Calculated properties

Within r2SCAN meta-GGA, O$_{2}$SnZn (space group Imma) (at 6 GPa) is found to have a theoretical band gap of 1.28 eV.

Within r2SCAN meta-GGA, Al$_{4}$Ga$_{4}$NP$_{7}$ (space group Cm) (+3.6% shear strain between [001] and [010]) is found to have a theoretical band gap of 0.59 eV.

Within GGA-PBE, BaO$_{3}$Ti (space group Pm-3m) (on the lattice of PbTiO3) is found to have a theoretical band gap of 1.78 eV. Measurements on unstrained BaO3Ti (Pm-3m) find a band gap of 3.41 eV (thermal gap from high-temperature equilibrium conductivity (above 600 C), conductivity minimum vs PO2).

An isolated sheet of BiSbSeTe$_{2}$ (+1% biaxial strain in its plane) was studied in GGA-PBEsol, where its theoretical band gap equals 0.61 eV.